When trigonal GaRuCr (#156) is calculated with DFT-PBEsol (remark: doubtful), the min. optical phonon freq. at Γ (imag. as negative) is 79.56 1/cm. When In5Ga3Te4Se4 (P3m1) (-1.5% biaxial strain in the (0001) plane, other dimensions held) is calculated with r2SCAN+D3(BJ), the calculated E$_g$^dir is 0.526 eV.